r2SCAN+rVV10 with PBEsol's Born charges and ε∞ run on Ba-alloyed SrTiO3 perovskite with 3 Ba on the Sr sublattice per 4 formula units, lowest arrangement found, (001) film at 0% biaxial strain, space group Pm, pseudocubic axes a ≤ b, single domain at 0 K and fixed strain (remark: this method missed its lab check; functionals disagree over twofold along one direction; for one orientation of the dopants; the cell is polar, so this may be a frozen ferroelectric's response; omits the quantum motion that keeps real SrTiO3 non-polar) finished: mean static permittivity = 70.3, static permittivity normal to the film = 70.4, static permittivity along a = 70.3, static permittivity along b = 70.3, static permittivity along c = 70.3
RPBE ΔSCF on r2SCAN+rVV10 geometries run on pristine Rh(111), Cl atom (in Cl2Si; bonded to Si, and to Rh of the surface; one of 2 alike) of reacted Si2Cl6 (split into 2 × Cl2Si (on Rh) and 2 × Cl (on Rh)), adsorbed at a surface density of 1.01 × 10¹⁴ per cm² (remark: not checked against measurements; other products may be lower) finished: core-level Cl 2p3/2 binding-energy shift (relative to Cl bonded to Si in gaseous Si2Cl6, after adding the adsorbate-free surface's work function) = -2.56 eV
transition-state theory on optB88-vdW//r2SCAN+rVV10 run on hydroxylated m-ZrO2(-111) surface (4.5 bridging OH/nm²), reaction O-[C3H9Si]* + Hf(NMe2)4 → O-Hf(NMe2)3* + [C3H9Si]NMe2 (Hf(NMe2)4 = tetrakis(dimethylamido)hafnium) at a full inhibitor layer of (dimethylamino)trimethylsilane (bound by SiMe3(NMe2) + H* → SiC3H9* + C2H7N; 3.0 per nm²), less one molecule per cell,, supercell area 1.33 nm², p_gas = 10 Pa (remark: not checked against measurements; from a constrained structure, not a true saddle; the separated products may be too high; with estimated vibrations) finished: log10 of the net rate per site in s⁻¹, ignoring competing reactions (150 °C) = -18.3, log10 of the net rate per site in s⁻¹, ignoring competing reactions (250 °C) = -16.0, log10 of the net rate per site in s⁻¹, ignoring competing reactions (350 °C) = -14.4
LC-ωPBE-D3(BJ)/SMD//B3LYP-D4 run on aqueous cleavage of the Ga-O bond of Ga(OH)2(H2O)-OSn(OH)3 (a cluster model of an oxide of In, Ga, Zn or Sn, such as IGZO or ITO) by oxalic acid, 3 additional explicit H₂O, etchant at 1 mol L⁻¹, path starting with binding of the new group at the metal center (remark: this method missed its lab check; the change with temperature is unreliable; the metal has fewer neighbors than in many solids, so may react far more easily than its film; the metal may hold too few waters; ωB97M-V's barriers on metals are below measured ones; forms with a further bridge, which can be much lower, were left out) finished: log10 of the Eyring rate per bond in s⁻¹ (80 °C, 1 mol/L of etchant) = 3.5
r2SCAN+rVV10 run on polar orthorhombic (Pca21) ZrO2 with Sc on 6.25% of the cation sites and compensating vacancies on 1.56% of the O sites, (001) film at -2% biaxial strain, one quasi-random Zr30Sc2O63 cell, single domain, axis 1 the long one and 3 along the polarization as counted from fluorite (remark: not checked against measurements) finished: elastic constant C44 = 83 GPa, elastic constant C55 = 92 GPa, elastic constant C66 = 132 GPa
rev-vdW-DF2 on r2SCAN+rVV10 geometries run on amorphous LaAlO3, reaction La-O + H2O → La-OH + H-O of one molecule with one La-O bond, at one 2.48 Å bond picked as typical, with the attacked La bonded to 8 O, and the leaving O to 4 La at angles of 94°, 98° and 147° to the bond (remark: not checked against measurements; a learned potential made the glass; other bonds change too; the search is unsure in glasses with a metal) finished: energy of the molecule beside the bond before it reacts (relative to the free gas and the empty glass) = -0.08 eV
r2SCAN+rVV10 run on alpha-PbO2-type polymorph of TiO2 with 1 boron and 1 tantalum co-substituted for titanium in every 8 formula units, most favorable arrangement found, P1 symmetry, no external stress (remark: not checked against measurements; the α-PbO2-type cell's phonons weren't tested) finished: mean bond length of Ti = 1.930 Å, effective coordination number of Ti = 5.3, mean bond length of B = 1.388 Å, effective coordination number of B = 3, mean bond length of Ta = 1.962 Å, effective coordination number of Ta = 5.4
r2SCAN on HSE06 geometries run on β-Si3N4, germanium dopant on a nitrogen site (Ge_{N}), charge 0, spin 1/2, on the N site with 3 Si at a mean 1.73 Å, about C3h symmetry, nucleus: Si with 4 N at 1.71 to 1.74 Å, 3.98 Å from the atom with the most spin, mean of 6 alike (remark: this charge is never the stable one) finished: net spin on the atom (in its Voronoi cell) = 0.001 electrons
HSE06 ΔSCF run on amorphous Al2O3 on an amorphous InGaZn4O7 substrate, Al atom (bonded to 4 O at 1.75 to 1.83 Å; 1.5 Å into the amorphous Al2O3 from the interface) in a stack (remark: atoms' shifts narrowly missed their lab check; one small model of the interface; the frozen core made Al's shifts 12% off in test molecules) finished: core-level Al 2p binding-energy shift (relative to the mean line inside the amorphous Al2O3) = 0.20 eV
LDA on r2SCAN geometries run on C1 Si1 (#216), twinned slab bounded by two (111) twin boundaries three interplanar spacings apart, for the pair of bounding faces finished: step in an electron's potential energy across the fault (going towards the cation face) = 0.243 eV
rev-vdW-DF2 run on an adlayer of atomic Si on Si/Ti-terminated C54-TiSi2(131) (axes a < b < c), 1.11 nm² cell (remark: not checked against measurements) finished: mean formation energy per adsorbate (0.9 per nm², against SiH4(g) and H2(g)) = -0.83 eV, mean formation energy per adsorbate (2.7 per nm², against SiH4(g) and H2(g)) = -0.78 eV, mean formation energy per adsorbate (8.1 per nm², against SiH4(g) and H2(g)) = -0.42 eV, mean formation energy per adsorbate (10.9 per nm², against SiH4(g) and H2(g)) = -0.39 eV, mean formation energy per adsorbate (13.6 per nm², against SiH4(g) and H2(g)) = -0.36 eV, mean formation energy per adsorbate (16.3 per nm², against SiH4(g) and H2(g)) = -0.25 eV
r2SCAN ΔSCF on r2SCAN+rVV10 geometries run on pristine Cu(111), C atom (bonded to 2 F and C, and to Cu of the surface; one of 2 alike) of intact adsorbed hexafluorobutadiene, adsorbed at a surface density of 1.14 × 10¹⁴ per cm² (remark: not checked against measurements) finished: core-level C 1s binding-energy shift (relative to C bonded to 2 F and C in gaseous C4F6, after adding the adsorbate-free surface's work function) = -3.74 eV, initial-state part of the C 1s shift (relative to C bonded to 2 F and C in gaseous C4F6, after adding the adsorbate-free surface's work function) = -0.71 eV, final-state (screening) part of the C 1s shift (relative to C bonded to 2 F and C in gaseous C4F6, after adding the adsorbate-free surface's work function) = -3.03 eV
DFT-HSE06 run on defect-free O site near the all-amorphous interface of Al2O3 on InGaZnO4, 3.8 Å into the amorphous InGaZnO4 from interface 1, total charge +1, reaction: O-H → H on another O, sought towards the channel's middle (remark: one path at one site in one model; the reactants have a lower arrangement; not checked against measurements) finished: forward barrier = 0.51 eV, reaction energy (final less initial state) = -0.65 eV
LAK + Landauer transport run on the asymmetric 52.2° grain boundary (3 -4 0)/(2 -11 10) (Σ75) in fcc Al (remark: the same calculation in r2SCAN missed its lab check) finished: specific resistance = 0.438 fΩ m², mean electron reflection probability (incident from the (3 -4 0) grain) = 36.6 %, mean electron reflection probability (incident from the (2 -11 10) grain) = 37.4 %, Landauer conductance per area = 0.8456 ×10¹⁵ S/m²
HSE06 (partly with r2SCAN force constants) + T-matrix and Boltzmann transport run on zinc-blende GeSi (F-43m), Sn on Si's site, ordered model, neutral, 1e20 defects/cm³ (remark: the same calculation in r2SCAN missed its lab check; the real, disordered material conducts heat much less well) finished: lattice thermal conductivity at 300 K (free paths limited by boundaries to 20 nm) = 8.62 W/(m K), lattice thermal conductivity at 300 K (free paths limited by boundaries to 100 nm) = 18.3 W/(m K), lattice thermal conductivity at 300 K (free paths limited by boundaries to 1000 nm) = 32.2 W/(m K)
DFT-r2SCAN run on amorphous In-Ga-Zn oxide (In:Ga:Zn = 1:2:1), In atom (neighbours O at 2.13, 2.19, 2.28, 2.43 and 2.61 Å; nearest metal Ga at 2.98 Å; 2.55 Å from the defect) with the most spin in its sphere at an O vacancy holding one H (charge 0; as H on metal; the missing O was bonded to 3 In and 1 Ga; nearest metals Ga at 2.2 Å, In at 2.4 Å, In at 2.5 Å, In at 2.6 Å and Zn at 3.1 Å) (remark: not checked against measurements; a learned potential made the glass; it may ionize in a larger cell; this method's Ga and In couplings were 30 to 70% too small in two measured radicals; the isotropic part lacks core polarization; this form is never the stable one in HSE06) finished: isotropic ¹¹⁵In hyperfine coupling = 7073 MHz, principal ¹¹⁵In hyperfine value (smallest in size) = 7019 MHz, principal ¹¹⁵In hyperfine value (middle in size) = 7029 MHz, principal ¹¹⁵In hyperfine value (largest in size) = 7171 MHz
RPBE//rev-vdW-DF2 run on surface reaction CC(C)O_ads → CCO_ads + C_ads over Mo(321) finished: activation barrier from the adsorbed reactant = 0.98 eV
transition-state theory on ωB97M(2)//PBE0-D3(BJ) run on gas-phase reaction Ge(OiPr)4 + NH3 → Ge(NH2)(OiPr)3 + iPrOH (remark: not checked against measurements; the barrier from the reactants' complex may be much higher) finished: log10 of the rate per molecule in s⁻¹ under 100 Pa of the co-reactant (200 °C) = -7.2, log10 of the rate per molecule in s⁻¹ under 100 Pa of the co-reactant (300 °C) = -5.6, log10 of the rate per molecule in s⁻¹ under 100 Pa of the co-reactant (400 °C) = -4.5
optB86b-vdW run on a 5-layer stack of WS2 in AbA BcB CbC BaB AcA stacking, sites lettered from the bottom, anions in capitals (remark: not checked against measurements) finished: computed band gap = 1.08 eV
HSE06 on r2SCAN geometries run on amorphous In-Ga-Zn-O (In:Ga:Zn = 4:1:1), O atom (bonded to 2 In, 1 Ga and 1 Zn at 1.86 to 2.47 Å), melt-quench model no. 3, without defects (remark: such values missed their lab check; a learned potential made the glass) finished: quadrupole coupling C_Q of ¹⁷O = 2.42 MHz
ωB97X-D3(BJ) run on gaseous Sn(tBu)(NMe2), name: (tert-butyl)(dimethylamido)tin finished: Hirshfeld charge on the Sn atom = 0.29 e, Hirshfeld charge on the tert-butyl ligand = -0.14 e, Hirshfeld charge on the dimethylamido ligand = -0.15 e
a collision-limit estimate on CCSD(T)//PBE0-D3(BJ) run on gas-phase reaction SiCl3(hmds) → SiCl3 + hmds, hmds: bis(trimethylsilyl)amido (remark: not checked against measurements) finished: log10 of an upper bound on the high-pressure rate constant in s⁻¹ (200 °C) = -31.1, log10 of an upper bound on the high-pressure rate constant in s⁻¹ (300 °C) = -22.0, log10 of an upper bound on the high-pressure rate constant in s⁻¹ (400 °C) = -15.5
r2SCAN ΔSCF run on amorphous In-Ga-Zn oxide (In:Ga:Zn = 2:1:1), nearest metal to an H on metal at an O vacancy holding one H (charge +1) (remark: not checked against measurements; a learned potential made the glass; some sites include a lasting rearrangement of the glass) finished: scatter (1σ) of the core-level In 3d binding-energy shift (over 7 sites where that is In) = 0.16 eV, scatter (1σ) of the core-level Zn 2p binding-energy shift (over 6 sites where that is Zn) = 0.24 eV
PBEsol on HSE06 geometries run on amorphous Al2O3 on an amorphous In3GaZn2O8 substrate, model's only O atom bonded to two Al in the amorphous Al2O3 in a stack (remark: atoms' shifts narrowly missed their lab check; one small model of the interface; includes this model's interface dipole) finished: initial-state O 1s binding-energy shift (relative to the mean line inside the amorphous In3GaZn2O8) = -1.48 eV